Calculated properties

1. cerium dioxide (CeO2) in Fm-3m, fluorite, sheared on the (001) plane in the [100] direction, all other stresses relaxed to zero: r²SCAN normal strain εn across the shear plane at γ = 21% 1.7 %, normal strain εn across the shear plane at γ = 24.5% 2.4 %
2. cobalt (Co) in P6_3/mmc, pure shear stress on the (10-10) plane in the [-12-10] direction: GGA-PBEsol normal strain εn across the shear plane at γ = 17.5% 4.9 %
3. tungsten diselenide (WSe2) in P6_3/mmc, 2H phase, sheared along [1-100] on (0001), remaining stresses zero: r2SCAN+rVV10 normal strain εn across the shear plane at γ = 6.1% 0.8 %, normal strain εn across the shear plane at γ = 7% 1.0 %, normal strain εn across the shear plane at γ = 10.5% 1.1 %
4. indium phosphide (InP) in F-43m, ordered Cd-for-In substitution (1 per 8 In sites), charge-neutral In7CdP8 cell with F-43m symmetry, sheared on the (111) plane in the [11-2] direction, remaining stresses relaxed to zero: r²SCAN normal strain εn across the shear plane at γ = 42% -2.9 %, normal strain εn across the shear plane at γ = 45.5% -3.2 %
5. gallium antimonide (GaSb) in F-43m, relaxed (111)[11-2] shear, constant hydrostatic P = 8 GPa, stress and strain measured from the pressurized state: r²SCAN normal strain εn across the shear plane at γ = 1.4% 0.0 %, normal strain εn across the shear plane at γ = 3.5% 0.0 %, normal strain εn across the shear plane at γ = 7% 0.1 %, normal strain εn across the shear plane at γ = 10.5% 0.1 %, normal strain εn across the shear plane at γ = 14% 0.1 %, normal strain εn across the shear plane at γ = 17.5% 0.0 %
6. tantalum trialuminide (TaAl3) in I4/mmm, D0₂₂, shear on (001) along [010] at 8 GPa confining pressure, other stresses relaxed, stress and strain zeroed at the hydrostatic state: r²SCAN (remark: past the first instability in r2SCAN) normal strain εn across the shear plane at γ = 24.5% 4.6 %, normal strain εn across the shear plane at γ = 28% 5.7 %, normal strain εn across the shear plane at γ = 31.5% 6.9 %
7. Ge in Fd-3m, ordered alloy with P on 1 of 16 Ge sites, neutral Ge15P cell of symmetry F-43m, in shear on (111) along [11-2], other stresses relaxed: r²SCAN normal strain εn across the shear plane at γ = 1.4% 0.1 %, normal strain εn across the shear plane at γ = 3.5% 0.3 %, normal strain εn across the shear plane at γ = 7% 0.6 %, normal strain εn across the shear plane at γ = 10.5% 0.7 %, normal strain εn across the shear plane at γ = 14% 0.8 %, normal strain εn across the shear plane at γ = 17.5% 0.9 %